Formula; Symmetry; System; Functional; Remark; Eigenvalue of A(²⁹Si) closest to zero [MHz]; ²⁹Si A-tensor principal component of second-largest magnitude [MHz]; ²⁹Si HF tensor principal value Aii (largest in magnitude) [MHz]
diamond cubic Si; Fd-3m; point defect Os_{i}, charge -1, spin 1/2, about D2d symmetry, nucleus: Si with 4 Si at 2.35 to 2.36 Å, 5.95 Å from the atom with the most spin, mean of 8 alike; HSE06; the isotropic part lacks core polarization; -5.92; -6.08; -7.85
4H-SiC; P6_3mc; point defect Fe_{Si}, 4H polytype, charge +2, spin 1, on the hexagonal site of Si, about C3v symmetry, nucleus: Si with 4 C at 1.87 to 1.92 Å, 3.11 Å from the atom with the most spin, mean of 9 alike; HSE06; "may be spin-contaminated; the isotropic part lacks core polarization"; -12.3; -12.9; -16.2
beta-Si3N4; P63/m; Fe on Si's site, charge -2, spin 2, about Cs symmetry, nucleus: Si with 4 N at 1.65 to 1.75 Å, 3.08 Å from the atom with the most spin; HSE06; the isotropic part lacks core polarization; -0.38; -0.48; -1.63
alpha-quartz SiO2; P3_221; point defect Cu_{Si}, charge -1, spin 1, about C2 symmetry, nucleus: Si with 4 O at 1.58 to 1.63 Å, 3.14 Å from the atom with the most spin, mean of 2 alike; HSE06; the isotropic part lacks core polarization; 0.07; 0.83; -1.80